Simulation summary

We ran r²SCAN+rVV10 on MoSeS (P-6m2) and found that its VB1–VB2 splitting is 0.38 eV.